1. an O vacancy near the interface of Al2O3 on In-terminated InP(001), 5.8 Å into the amorphous Al2O3 from interface 2, the lower cation-terminated (001) face of InP against Al2O3, at a site bonded to 3 Al, Fermi level at the VBM of InP, against O2 molecules: r²SCAN (remark: one site in one model; a nearby site is lower; a lower state of another sort isn't counted; not converged with the cell's size; a lower structure may be missing; not checked against measurements) E_f (q = +2) 5.11 eV
2. Σ3 (111)[1-10] symmetric tilt CSL boundary in CsCl-type RhAl with Rh substituted by Zr, most energetically favourable site, 1 impurity atom per 0.61 nm²: r²SCAN minimum Zr-Al distance from the solute 2.83 Å, minimum Zr-Rh distance from the solute 3.10 Å, Voronoi atomic volume of segregated Zr 17.7 Å^3
3. a-InGaZnO4 (6.9 OH/nm²), reaction OH* + aniline → NHPh* + H2O (surface group's replacement), lateral cell size 1.16 nm²: r2SCAN+rVV10 (remark: one patch of a glass that a learned potential made) top of the slab's occupied states referenced to vacuum before the step -5.87 eV, lowest unoccupied energy level of the starting slab with respect to vacuum -4.00 eV
4. amorphous In-Zn-O with In:Zn = 5:1, O atom (neighbours Zn at 1.93 Å (which has 4 O), In at 2.05 Å (5 O), In at 2.13 Å (6 O)), quenched structure 5, no defects, broadening of 1 eV, energy axis shifted so the ZnO peak matches experiment: r2SCAN with half a core hole (remark: not checked against measurements; a learned potential made the glass) X-ray absorption cross-section σ at O K-edge peak 1 of 3 1.09 Mb, σ_abs at O K-edge peak 2 of 3 0.93 Mb, O K-edge absorption cross section at the 3rd of 3 peaks 0.83 Mb
5. HF-mediated Si–Ge bond scission in the SiGe model cluster SiH2(GeH3)-GeH3 in water, microsolvated by 6 extra waters, 1 mol/L etchant, associative route: ωB97M-V/C-PCM//B3LYP-D4 (remark: this method missed its lab check) ΔG of the reactant complex vs. separated reactants (25 °C) 43.6 kJ mol⁻¹, relative Gibbs energy of TS1 (Si-F formation, 25 °C, separated reactants taken as zero) 87.2 kJ mol⁻¹, G_rel of the 1st intermediate (adduct, T = 25 °C, referenced to separated reactants) 82.3 kJ mol⁻¹, Gibbs energy of the 2nd intermediate with respect to the infinitely separated reactants at 25 °C (bond ruptured, new group attached to the centre) 98.6 kJ mol⁻¹, Gibbs free energy change from the separated reactants to the product complex at 25 °C -24.8 kJ mol⁻¹
6. alpha-Al2O3 [R-3c], Au on Al's site, charge -1, spin 1/2, about C1 symmetry, nucleus: Au with 6 O at 2.05 to 2.42 Å, part of the defect and with the most spin: r2SCAN on HSE06 geometries (remark: transition-metal guests' couplings missed their lab check; the orbital term is left out, and may be large) A_iso(¹⁹⁷Au) -144 MHz, ¹⁹⁷Au anisotropic hyperfine coupling b (A∥ = a + 2b) -25.3 MHz
7. regular Si-O bond in the near-interface region of SiO2 on the (001) surface of Si0.5Ge0.5 strained to Si, 0.6 Å into the Si0.5Ge0.5 from interface 1, total charge 0, reaction: Si-O + NH3 → Si-NH2 + H-O: HSE (remark: one path at one site in one model; the bonds that change differ from those named; not checked against measurements) initial-state energy relative to the isolated neutral site and gas-phase NH3 0.57 eV, transition-state energy relative to the isolated neutral site and gas-phase NH3 2.25 eV, energy of the final state with respect to the neutral site plus free NH3 2.00 eV
8. cubic BN (F-43m) with S at 1.56% of the N positions and a dopant density of 1.3 × 10²¹ /cm³, neutral dopants on a regular lattice, r2SCAN cell of the dopant-free crystal, SOC off: HSE06 on r2SCAN geometries (remark: not checked against measurements) ΔEV on doping (host-core aligned) 0.005 eV, Bloch character retained by the valence band edge 99 %, percentage contribution of sulfur to the valence band maximum (VBM) 2.0 %, CBM shift upon doping, with host-core alignment -0.194 eV, unfolded spectral weight of the conduction band minimum 99 %, projection of the CBM state onto S 4.5 %